Simulation summary

When Mg2Al2MnS6 (C2/m) is calculated with RS-DDH, the maximum site-projected spin moment is 4.450 μB.

We ran LAK on Co4FePd (Pmm2) and found that its magnetic moment is 1.78 μ_B/atom.